DFT-PBE run on ordered LiCl0.5Br0.5 [R-3m, rhombohedral] finished: frequency of the lowest Γ-point optical mode (negative values denote imaginary frequencies) = 80.24 1/cm, orientationally averaged electronic relative permittivity εr,∞ = 3.198, orientationally averaged refractive index in the long-wavelength limit = 1.788, refractive index difference ne − no = -0.009
DFT-PBE run on CdI2-type iridium ditelluride finished: frequency of the lowest Γ-point optical mode (negative values denote imaginary frequencies) = 116.6 1/cm
rVV10 run on Ge4SSe2Te [Pm] finished: frequency of the lowest Γ-point optical mode (negative values denote imaginary frequencies) = 22.48 1/cm
SevenNet-0 (machine-learned potential) run on InCuO [C2/m] finished: frequency of the lowest Γ-point optical mode (negative values denote imaginary frequencies) = -29.29 1/cm